Simulation summary

* gas-phase dissociative ionization e⁻ + Si(NMe2)(OEt) → Si(OEt) + NMe2⁺ (rearranged) + 2 e⁻: r2SCAN-D4//ωB97X-D3(BJ) (remark: not checked against measurements) thermodynamic energy threshold E$_{thr}$ at 0 K 9.71 eV
* gas-phase dissociative ionization e⁻ + FeCpEt(CO)2 → FeCpEt(CO) + CO⁺ + 2 e⁻: r2SCAN-D4//ωB97X-D3(BJ) (remark: not checked against measurements; a ground state's spin is unsure) thermodynamic energy threshold E$_{thr}$ at 0 K 15.48 eV
* reaction BH$_{2}$(NiPr$_{2}$)(g) + e⁻ → BH(NiPr$_{2}$)⁺(g) + H(g) + 2e⁻: CCSD(T)//ωB97X-D3(BJ) (remark: not checked against measurements) thermodynamic energy threshold E$_{thr}$ at 0 K 10.34 eV
* the gas-phase dissociative ionization e⁻ + W(CO)5(PMe3) → W(CO)5⁺ + PMe3 + 2 e⁻: B2GP-PLYP-D3(BJ)//ωB97X-D3(BJ) (remark: not checked against measurements) thermodynamic energy threshold E$_{thr}$ at 0 K 10.95 eV
* gas-phase ion-pair formation e⁻ + BMe2(dmp) → BMe2⁻ + dmp⁺ (rearranged) + e⁻, dmp: 3-dimethylaminopropyl: ωB97M-V//ωB97X-D3(BJ) (remark: not checked against measurements) thermodynamic energy threshold E$_{thr}$ at 0 K 9.86 eV
* the gas-phase dissociative ionization e⁻ + Cr(C6H6)(CO)3 → Cr(CO)3⁺ + C6H6 + 2 e⁻: B2GP-PLYP-D3(BJ)//ωB97X-D3(BJ) (remark: not checked against measurements) thermodynamic energy threshold E$_{thr}$ at 0 K 10.31 eV
* the gas-phase dissociative ionization e⁻ + Co(CO)(NO)(PMe3) → Co(NO)(PMe3) + CO⁺ + 2 e⁻: B2GP-PLYP-D3(BJ)//ωB97X-D3(BJ) (remark: not checked against measurements) thermodynamic energy threshold E$_{thr}$ at 0 K 15.67 eV
* the gas-phase dissociative ionization e⁻ + IrCp(CO)(NCMe) → IrCp(NCMe) + CO⁺ + 2 e⁻, NCMe: acetonitrile: PBE0-D3(BJ)//ωB97X-D3(BJ) (remark: not checked against measurements) thermodynamic energy threshold E$_{thr}$ at 0 K 15.83 eV
* gas-phase dissociative ionization e⁻ + TeCl(OtBu) → Te(OtBu) + Cl⁺ + 2 e⁻: CCSD(T)//ωB97X-D3(BJ) (remark: not checked against measurements) thermodynamic energy threshold E$_{thr}$ at 0 K 15.63 eV
* the gas-phase dissociative ionization e⁻ + AsMe2(NEtMe) → AsMe(NEtMe)⁺ + CH3 + 2 e⁻: ωB97M-V//ωB97X-D3(BJ) (remark: not checked against measurements) thermodynamic energy threshold E$_{thr}$ at 0 K 8.89 eV
* the gas-phase dissociative ionization e⁻ + LaEt3 → LaEt2 + C2H5⁺ + 2 e⁻: ωB97M-V//ωB97X-D3(BJ) (remark: not checked against measurements) thermodynamic energy threshold E$_{thr}$ at 0 K 10.79 eV
* gas-phase ion-pair formation e⁻ + MnCp(C2Me2)(CO) → MnCp(CO)⁻ + MeC≡CMe⁺ + e⁻, C2Me2: 2-butyne: ωB97M-V//ωB97X-D3(BJ) (remark: not checked against measurements; a ground state's spin is unsure; spin-contaminated) thermodynamic energy threshold E$_{thr}$ at 0 K 9.67 eV
* the gas-phase dissociative ionization e⁻ + NiH(iPr-amd) → Ni(iPr-amd)⁺ + H + 2 e⁻, iPr-amd: N,N'-diisopropylacetamidinato: PBE0-D3(BJ)//ωB97X-D3(BJ) (remark: not checked against measurements) thermodynamic energy threshold E$_{thr}$ at 0 K 8.68 eV
* gas-phase dissociative electron attachment e⁻ + Cr(CO)5(SMe2) → Cr(CO)5⁻ + Me2S: ωB97M-V//ωB97X-D3(BJ) (remark: not checked against measurements) thermodynamic energy threshold E$_{thr}$ at 0 K -0.56 eV
* gas-phase dissociative electron attachment e⁻ + Se(NH2)(NHtBu) → Se(NHtBu) + NH2⁻: PBE0-D3(BJ)//ωB97X-D3(BJ) (remark: not checked against measurements) thermodynamic energy threshold E$_{thr}$ at 0 K 1.62 eV
* the gas-phase dissociative ionization e⁻ + Mo(C2H4)(CO)3 → Mo(CO)3 + C2H4⁺ + 2 e⁻: CCSD(T)//ωB97X-D3(BJ) (remark: not checked against measurements) thermodynamic energy threshold E$_{thr}$ at 0 K 11.72 eV
* gas-phase dissociative ionization e⁻ + Ti(NMe2)3(SMe) → Ti(NMe2)3⁺ + SMe + 2 e⁻: ωB97M-V//ωB97X-D3(BJ) (remark: not checked against measurements) thermodynamic energy threshold E$_{thr}$ at 0 K 8.99 eV
* La(tBu)Cl$_{2}$ + e⁻ → LaCl$_{2}$⁻ + •C(CH3)3 (DEA, gas phase): CCSD(T)//ωB97X-D3(BJ) (remark: not checked against measurements) thermodynamic energy threshold E$_{thr}$ at 0 K 1.14 eV
* gas-phase electron-impact loss of the Me-amd ligand as a rearranged cation from TaCl$_{4}$(Me-amd), leaving neutral TaCl$_{4}$ with 2 e⁻ in the final state, Me-amd: N,N'-dimethylacetamidinato: r2SCAN-D4//ωB97X-D3(BJ) (remark: not checked against measurements) thermodynamic energy threshold E$_{thr}$ at 0 K 12.20 eV
* gas-phase ion-pair formation e⁻ + Si(NMe2)3(OiPr) → Si(NMe2)2(OiPr)⁻ + NMe2⁺ (rearranged) + e⁻: PBE0-D3(BJ)//ωB97X-D3(BJ) (remark: not checked against measurements) thermodynamic energy threshold E$_{thr}$ at 0 K 8.91 eV
* the gas-phase dissociative ionization e⁻ + C2F5CH2OH → CF3CFCH2OH⁺ (rearranged) + F + 2 e⁻, parent molecule: 2,2,3,3,3-pentafluoro-1-propanol: CCSD(T)//ωB97X-D3(BJ) thermodynamic energy threshold E$_{thr}$ at 0 K 13.36 eV
* the gas-phase dissociative electron attachment e⁻ + PtCpMe3 → PtMe3⁻ + Cp: r2SCAN-D4//ωB97X-D3(BJ) (remark: not checked against measurements) thermodynamic energy threshold E$_{thr}$ at 0 K 1.25 eV
* gas-phase dissociative electron attachment e⁻ + SiPhF2 → SiF2⁻ + Ph: CCSD(T)//ωB97X-D3(BJ) (remark: not checked against measurements) thermodynamic energy threshold E$_{thr}$ at 0 K 1.93 eV
* the gas-phase dissociative electron attachment e⁻ + HfCl4(PH3) → HfCl4⁻ + PH3: CCSD(T)//ωB97X-D3(BJ) (remark: not checked against measurements) thermodynamic energy threshold E$_{thr}$ at 0 K -0.74 eV